## RbAg2Cl3 (Immm), (010) surface plane, 8.2 Å thick film
HSE06 results
⟨d_NN⟩: 2.731 Å
distance between the top and bottom atomic planes of the slab: 5.951 Å
minimum nearest-neighbour distance: 2.562 Å

## Hf4SnSe8Te2 (P3m1), tellurium-site arsenic (AsTe) (site 1 of 2), 1-in-6 replacement
r2SCAN+D3(BJ) results
substitution energy E_sub: 1.07 eV

## ordered GeS0.5Te0.5 (P21/m), (110) surface plane, 16.4 Å thick film
PBEsol results
theoretical lowest direct bandgap: 0.432 eV

## Cu3BiSe4 (Pmn21)
r2SCAN results
density of states N(E) averaged over approximately E_F ± 0.4 eV: 0.626 states/eV per atom

## Mn5ZnGa4 (P4/mmm), gallium-site germanium (GeGa) (site 1 of 2), doped with 25% germanium
WC results
density of states N(E) averaged over approximately E_F ± 0.4 eV: 0.603 states/eV per atom
near-E_F spin polarization: -32.28 %
total spin moment per cell: 11.78 μB
highest spin moment of any atom: 2.494 μB

## Sc4RhZnGa2 (R-3m), neutral missing gallium atom (VGa), supercell size: 32 atoms, reference: pure elements
r2SCAN-L results
remark: doubtful: it includes the strain energy of another functional's geometry
formation energy E_f: 1.81 eV

## Sr2Ag3InGa4 (P-4m2)
rev-vdW-DF2 results
density of states N(E) averaged over approximately E_F ± 0.4 eV: 0.464 states/eV per atom

## InGa2Al3SbP5 (R3)
PBEsol results
heat of formation: -0.35 eV atom⁻¹

## CrPO5, phosphorus-site sulfur (SP) in a sheet, 1-in-4 replacement
PBEsol results
electron work function: 5.63 eV

## ordered InSe0.875S0.125 (P3m1), neutral missing selenium atom (VSe) (site 2 of 7), supercell of 48 atoms
LDA results
theoretical largest E_g near the Fermi energy: 0.430 eV
theoretical highest occupied to lowest unoccupied eigenvalue gap: 0.430 eV

## ditantalum nitride (P-31m), tantalum-site strontium (SrTa), 1-in-18 replacement
vdW-DF-cx results
density of states N(E) averaged over approximately E_F ± 0.4 eV: 0.331 states/eV per atom

## CoAs2O6 (P-31m), (10-11) surface plane, 6.1 Å thick film
HISS results
remark: not the ground state
electron affinity χ: 4.40 eV

## ordered In0.75Ga0.125Al0.125N (Pm), neutral missing nitrogen atom (VN) (site 1 of 8), supercell size: 32 atoms, reference: pure elements
HSE06 results
remark: doubtful: it includes the strain energy of another functional's geometry
formation energy E_f: 2.51 eV

## Ca2MgCoS4 (Pmm2)
PET-OMat-S (machine-learned potential) results
average volume per atom: 20.5 Å3/atom

## NiAlP, (110)-oriented film, around 12 Å in thickness, indices relative to the ordered structure's axes
HSE06 results
theoretical VBM–CBM gap: 0.00 eV

## Cs2Tl3Cl5 (C2/m)
HSE06 results
average volume per atom: 38.6 Å3/atom

## RbMgAuTe2 (Cmme)
BLYP+D3(BJ) results
m_e*: 0.33 m₀

## La2C2O (C2/c), (010) surface plane, 4.3 Å thick film
HSE06 results
theoretical VBM–CBM gap: 0.00 eV

## Ti3Ga2N (P4132)
PBEsol results
Hill-averaged Poisson ratio: 0.238
v_L (polycrystal): 7.088 km s⁻¹
transverse acoustic velocity v_T in polycrystalline form: 4.154 km s⁻¹
Debye temperature from elastic wave velocities: 582.8 K

## MnCoCuNi (Pmmm)
r2SCAN results
density of states N(E) averaged over approximately E_F ± 0.4 eV: 0.544 states/eV per atom
near-E_F spin polarization: -50.76 %
highest spin moment of any atom: 3.659 μB

## In3Al3P5Sb (Cm), neutral missing phosphorus atom (VP) (site 4 of 5), supercell of 36 atoms
r2SCAN results
mean outward NN displacement Δr around the defect: -0.113 Å
maximum host-atom displacement: 0.590 Å

## MgZrPd (P31m), neutral antisite magnesium on the palladium sublattice (MgPd) (6-fold site), supercell of 27 atoms
HSE06 results
remark: doubtful: the average over energy may be far from the value at the Fermi level itself, and can even change the other way
density of states N(E) averaged over approximately E_F ± 0.4 eV: 0.652 states/eV per atom

## ordered InP0.5As0.5 (Pmm2), neutral antisite indium on the phosphorus sublattice (InP) (site 2 of 3), supercell of 32 atoms
WC results
remark: doubtful: the moment doesn't fit the electron count, so bands are partly filled on this k-mesh
total spin moment per cell: 1.536 μB
highest spin moment of any atom: 0.373 μB

## Pb3Hf2TiO9 (P3m1), neutral antisite titanium on the lead sublattice (TiPb) (site 1 of 3), supercell of 30 atoms
r2SCAN results
theoretical largest E_g near the Fermi energy: 2.445 eV
theoretical highest occupied to lowest unoccupied eigenvalue gap: 0.000 eV

## K3NaAg2SbBi (Pm)
PBEsol results
density: 4.442 g/cm^3
⟨d_NN⟩: 3.089 Å
a-axis length: 6.395 Å
b-axis lattice constant: 6.062 Å
c: 6.793 Å
interaxial angle β in the conventional cell: 102.9 deg

## CaLa5 (P4/mmm)
OFR2 results
density of states N(E) averaged over approximately E_F ± 0.2 eV: 1.587 states/eV per atom

## PtTa2Se6 (C2/m), two-dimensional crystal, 2 layers thick
r2SCAN+D3(BJ) results
cleaving energy: 0.46 J/m^2

## MgNi2 (Fd-3m), nickel-site cobalt (CoNi), 1-in-16 replacement
AM05 results
remark: doubtful
total spin moment per cell: 2.11 μB

## Ti3ZnC2 (P63/mmc), neutral Ti vacancy (6-fold site), 48-atom cell
PBEsol results
density of states N(E) averaged over approximately E_F ± 0.4 eV: 0.585 states/eV per atom

## TiCu3Zn4 (P4/mmm)
HISS results
density of states N(E) averaged over approximately E_F ± 0.4 eV: 0.381 states/eV per atom

## La2PtAu3Al4 (P-4m2), neutral La vacancy, 30-atom cell
r2SCAN+SOC results
density of states N(E) averaged over approximately E_F ± 0.4 eV: 0.511 states/eV per atom

## strontium tetraborate (Pmn21), oxygen-site hydrogen (HO) (site 3 of 4), 1-in-28 replacement
DD-r2SCANH results
theoretical highest occupied to lowest unoccupied eigenvalue gap: 4.689 eV
total spin moment per cell: 1 μB
highest spin moment of any atom: 0.191 μB